r²SCAN gives the (001) surface of Pd2Au3In2 [C2/m] (13.2 Å film) an E_vac − EF of 4.71 eV.
MACE-MPA-0 (machine-learned potential) predicts that Ba₂PI [R-3m, rhombohedral] has a formation energy per atom of -1.50 eV atom⁻¹.
r2SCAN+SOC predicts that a neutral silver antisite on the aluminum site (next to 3 Ag and 9 Al) in Ag₃Al₅ [P2/m, monoclinic] (Ag-rich environment, 32 atoms per supercell) (remark: doubtful: it includes the strain energy of another functional's geometry) has an energy of formation of 0.12 eV.
GGA-PBEsol predicts that neutral helium in an interstitial position in K₂AgCuF₆ [I4/mmm, tetragonal] (periodic cell with 30 atoms) has a density of states N(E) averaged over approximately EF ± 0.4 eV of 0.306 states/eV per atom.